Calculated properties

[r2SCAN] La2CoC4 (Ibam): NN C–C separation = 1.34 angstrom, minimum Co–C interatomic distance = 1.98 angstrom, minimum La–C interatomic distance = 2.59 angstrom